Q: What does transition-state theory on optB88-vdW//r²SCAN+rVV10 (no better than guessing on published processes) give for the initial uptake of tetrakis(dimethylamido)hafnium after the inhibitor (dimethylamino)trimethylsilane (100 Pa; a full layer wherever it stays) on clean Mo(110) vs. amorphous HfO$_2$ with 6.7 OH/nm² (p$_{precursor}$ = 10 Pa) (remark: r2SCAN+rVV10 missed its lab check on sticking probabilities; first steps on ideal surfaces, not a film's selectivity; one patch of a glass that a learned potential made; the limits are for a further step that takes 1 s or no time; this approach missed its lab check on selectivity; uptake on HfO2 is rough; uptake on Mo(110) may be too high)?
A: The lower bound on log10 of the ratio of uptake rates, Mo(110) to HfO$_2$, at 150 °C is -11.8, the lower bound on log10 of the ratio of uptake rates, Mo(110) to HfO$_2$, at 250 °C is -9.3, the upper bound for the uptake rate on Mo(110) relative to that on HfO$_2$, as log10, at 150 °C is 1.1 and the upper bound for the uptake rate on Mo(110) relative to that on HfO$_2$, as log10, at 250 °C is 0.9.